Relaxed structures from a DFT study of cleavage through a sheet of As on Si sites in the (111) plane of Si (Fd-3m); 7.8 As per nm² or 1 per primitive cell of the plane, neutral cell, cut between atomic planes 2.36 Å apart

They can include metastable forms, forms that only their symmetry keeps from distorting, and reference structures, such as a clean host or a free molecule. Many lattices were held, and may come from another functional. Learned potentials proposed many of the starting structures, and made any amorphous part.

A slab (1 As and 11 Si atoms, net moment 1 μB), relaxed in r2SCAN with the first 4 atoms held:
12
Lattice="3.8467 0 0 1.9233 3.3313 0 0 0 29" pbc="T T F"
Si 3.846 0 12.532
Si 1.922 1.111 13.317
Si 1.922 1.111 15.672
Si 3.846 2.221 16.458
Si 1.922 1.118 6.327
Si 3.846 2.228 7.02
Si 3.846 2.226 9.398
Si 3.846 0.005 10.174
Si 3.846 2.214 18.814
Si 1.922 3.324 19.593
Si 1.922 3.316 21.931
As 1.922 1.094 22.955

A periodic cell of the crystal with a sheet of the guest (1 As and 11 Si atoms), relaxed in r2SCAN with its height free:
12
Lattice="3.8467 0 0 1.9233 3.3313 0 0 0 18.8778" pbc="T T T"
Si 1.935 1.118 1.283
Si 3.859 2.228 1.998
Si 3.859 2.228 4.352
Si 0.012 0.008 5.125
Si 0.012 0.008 7.483
Si 1.935 1.118 8.262
Si 1.935 1.118 10.617
Si 3.859 2.228 11.396
Si 3.859 2.228 13.758
Si 0.012 0.008 14.525
Si 0.012 0.008 16.855
As 1.935 1.118 17.739
